Calculated properties

Formula & Symmetry & Case & Method & Remark & Result \\
\hline
Ti2 Zn1 & No. 194 & at the lattice parameters of Ti2Al & HISS & - & spin polarisation near the Fermi level 24.03 %; largest spin moment on one atom 1.381 μB \\
Ga1 Mg2 N4 Sb1 & No. 31 & - & r²SCAN+D3(BJ) & doubtful & hole mass (harmonic mean over directions) 0.738 m_e \\
Cd1 Cs1 Li1 O2 & No. 156 & - & DD-RSH-CAM & - & computed band gap 3.7 eV \\
Se2 Te1 Zn3 & No. 44 & - & SevenNet-0 (machine-learned potential) & - & energy of formation -0.6 eV per atom \\
Al1 As1 Ba2 O6 & No. 225 & - & PBEsol & - & energy of formation -2.4 eV per atom \\
I4 K1 Pb1 Tl1 & No. 8 & - & PBEsol & - & mean electronic relative permittivity 5.507; long-wavelength refractive index (mean over directions) 2.347 \\
Ge2 In1 O7 Sc1 & No. 5 & - & r²SCAN & - & lowest optical phonon at the zone centre (negative if imaginary) 60.94 cm⁻¹ \\
Cs2SrMgBi2 & P-4m2 & - & r²SCAN & - & lowest optical phonon at the zone centre (negative if imaginary) 38.01 cm⁻¹ \\